First-principles data

Task: estimate the r2SCANh result for triclinic Sr<sub>7</sub>Ag<sub>7</sub>CuHg(AsO<sub>4</sub>)<sub>8</sub> (space group P1, triclinic).
Answer: E<sub>form</sub> -1.70 eV atom⁻¹